With r²SCAN+rVV10 with HSE06 band edges, we obtain for a hexagonal C(0001)/YF3(010) Schottky contact (remark: this method failed a lab check: a barrier's change between two metals on one substrate) an electron Schottky barrier of 3.66 eV and a hole Schottky barrier of 6.66 eV. With r²SCAN with hybrid band edges, we obtain for the a-Al0.9Mg0.1O1.45/GaN interface (remark: a learned potential made the glass; this method failed a lab check: barrier for electrons) a conduction-band offset (Al0.9Mg0.1O1.45 minus GaN) of 2.35 eV. With r²SCAN+rVV10 with HSE06 band edges, we obtain for an AlB2-type YSi2(10-10)/GaP(110) Schottky contact (remark: this method failed a lab check: a barrier's change between two metals on one substrate) an electron Schottky barrier of 1.14 eV and a hole Schottky barrier of 1.08 eV. With r²SCAN+rVV10 with HSE06 band edges, we obtain for Ni(111) on Nb2O5(100) (B-type pentoxide structure) an electron Schottky barrier of 0.477 eV. With r²SCAN+rVV10 with HSE06 band edges, we obtain for a Co2FeAl(111)/TlInS2(0001) Schottky contact (remark: this method failed a lab check: a barrier's change between two metals on one substrate) an electron Schottky barrier of -0.407 eV and a hole Schottky barrier of 1.19 eV. With r²SCAN with HSE06 band edges, we obtain for Ge(001) covered by Nb5Si3 an electron Schottky barrier of 0.555 eV and a hole Schottky barrier of 0.0978 eV. With r²SCAN+rVV10 with HSE06 band edges, we obtain for Re(0001) on top of Nb2O5(110) an electron Schottky barrier of 0.691 eV. Calculations on 1L PtSe2 on an Au(111) electrode with r²SCAN+rVV10 with HSE06 band edges (remark: this method failed a lab check: a barrier's change between two contacts, against spectra) yield an electron Schottky barrier of 0.780 eV and a hole Schottky barrier of 0.961 eV. With r²SCAN+rVV10 with HSE06 band edges, we obtain for an Au(100)/Sr3Ti2O7(001) Schottky contact (remark: this method failed a lab check: a barrier's change between two metals on one substrate) an electron Schottky barrier of 1.68 eV and a hole Schottky barrier of 1.77 eV. With r²SCAN+rVV10 with HSE06 band edges, we obtain for a hexagonal La(0001)/CaO(100) Schottky contact (remark: this method failed a lab check: a barrier's change between two metals on one substrate) an electron Schottky barrier of 1.00 eV and a hole Schottky barrier of 4.31 eV. With r²SCAN+rVV10 with HSE06 band edges, we obtain for a TaO2(100)/rhombohedral Al2O3(01-12) Schottky contact, coincidence cell 2 (remark: this method failed a lab check: a barrier's change between two metals on one substrate) an electron Schottky barrier of 3.50 eV and a hole Schottky barrier of 4.69 eV. With r²SCAN+rVV10 with HSE06 band edges, we obtain for a Rh(111)/Lu2SiO5(11-1) Schottky contact (remark: this method failed a lab check: a barrier's change between two metals on one substrate) an electron Schottky barrier of 2.92 eV and a hole Schottky barrier of 3.60 eV.